Simulation summary

Task: estimate the PET-OMAD-S (machine-learned potential) result for monoclinic Cd$_{4}$CaSrP$_{4}$ [No. 12].
Answer: bulk modulus 56 GPa

Q: What does PBEsol give for Al2GaP2As [I-4m2]?
A: The bulk modulus is 81 GPa.

Q: What does PET-OMAD-S (machine-learned potential) give for cubic SrMg [No. 221]?
A: The bulk modulus is 20 GPa.

Task: estimate the PET-OMAD-S (machine-learned potential) result for cubic Zr$_{4}$CN$_{3}$ [No. 221].
Answer: bulk modulus 232 GPa

Task: estimate the PET-OMAD-S (machine-learned potential) result for double perovskite AgAsBr6Cs2.
Answer: bulk modulus 27 GPa

Q: What does PET-OMat-S (machine-learned potential) give for Ti2NbCN2 [I4/mmm]?
A: The bulk modulus is 271 GPa.

Q: What does r²SCAN give for NbTaMo2 [Cmmm]?
A: The bulk modulus is 229 GPa.

Q: What does PET-MAD-S 1.6 (machine-learned potential) give for trigonal SnPdAuIn [No. 156]?
A: The bulk modulus is 89 GPa.